DFT results

| Crystal | Method | Remark | Schottky barrier to the conduction band [eV] | Schottky barrier to the valence band [eV] |
|---|---|---|---|---|
| film of Pm3̄m HoHg(100) on I4₁/amd BaCu₂O₂(001) | r2SCAN+rVV10 with HSE06 band edges | this method failed a lab check: a barrier's change between two metals on one substrate; 4f levels left out | 0.723 | 1.86 |
| YSi/CdS(0001̄) metal-semiconductor junction | r2SCAN with HSE06 band edges | this method failed a lab check: a barrier's change between two contacts on one III–V crystal; this method failed a lab check: a barrier's change between two nitrides or other such compounds on Si or Ge | 0.377 | 1.79 |
| AuAl₂(111)–ML α-In₂Se₃ (tetrahedral In down) interface | r2SCAN+rVV10 with HSE06 band edges | this method failed a lab check: a barrier's change between two contacts, against spectra | 0.152 | 1.39 |
| film of Fm3̄m Al(111) on Cmc2₁ Al₄CO₄(110) | r2SCAN+rVV10 with HSE06 band edges | this method failed a lab check: a barrier's change between two metals on one substrate | 1.74 | 3.47 |